amorphous ternary oxide containing indium and zinc in a mole ratio of 1 to 2, In atom (bonded to 6 O; 3.95 Å from the defect) at an O vacancy (charge +2; the missing O was bonded to 2 In and 2 Zn; nearest metals In at 2.2 Å, Zn at 2.2 Å, In at 2.3 Å, Zn at 2.8 Å and Zn at 3.4 Å); r2SCAN meta-GGA (remark: not checked against measurements; a learned potential made the glass; without the cell's charged background, about 0.2 eV higher per unit of positive charge; with the core hole its sign may differ); initial-state In 1s core-level binding energy shift relative to the In average in the defect-free film -0.17 eV; initial-state In 1s core-level shift (CLS) from the same atom's binding energy in the pristine structure 0.18 eV
amorphous ternary oxide containing indium and gallium in a mole ratio of 1 to 1, In atom (bonded to 5 O; 2.55 Å from the defect) at interstitial H (charge -1; as a hydroxyl; nearest metals Ga at 2.4 Å, In at 2.5 Å, In at 2.6 Å, Ga at 2.6 Å and Ga at 2.8 Å); r2SCAN meta-GGA (remark: not checked against measurements; a learned potential made the glass; it may ionize in a larger cell; metals trap two of the electrons, and in HSE06 such forms are almost never as stable as charge +1; includes a lasting rearrangement of the glass; without the cell's charged background, about 0.2 eV higher per unit of positive charge; with the core hole its sign may differ); initial-state In 1s core-level binding energy shift relative to the In average in the defect-free film -0.28 eV; initial-state In 1s core-level shift (CLS) from the same atom's binding energy in the pristine structure -0.15 eV
amorphous ternary oxide containing indium and gallium in a mole ratio of 3 to 1, In atom (bonded to 5 O and 1 H; to 6 O without the defect; 2.30 Å from the defect) at interstitial H (charge -1; as H on metal; nearest metals In at 1.8 Å, In at 2.1 Å, In at 2.3 Å, In at 2.8 Å and In at 3.5 Å); r2SCAN meta-GGA (remark: not checked against measurements; a learned potential made the glass; usually not the lowest form at this charge; without the cell's charged background, about 0.2 eV higher per unit of positive charge; with the core hole its sign may differ); initial-state In 1s core-level binding energy shift relative to the In average in the defect-free film -0.19 eV; initial-state In 1s core-level shift (CLS) from the same atom's binding energy in the pristine structure 0.01 eV
In-Ga-Zn oxide (amorphous, 10:1:1 metal atomic ratio), In atom (bonded to 5 O; 2.72 Å from the defect) at an O vacancy holding two H (charge +2; as one H on metal and a hydroxyl; the missing O was bonded to 2 In and 1 Ga; nearest metals Ga at 1.8 Å, In at 2.0 Å, In at 2.3 Å, In at 3.2 Å and In at 3.5 Å); r2SCAN meta-GGA (remark: not checked against measurements; a learned potential made the glass; without the cell's charged background, about 0.2 eV higher per unit of positive charge; with the core hole its sign may differ); initial-state In 1s core-level binding energy shift relative to the In average in the defect-free film 0.25 eV; initial-state In 1s core-level shift (CLS) from the same atom's binding energy in the pristine structure 0.40 eV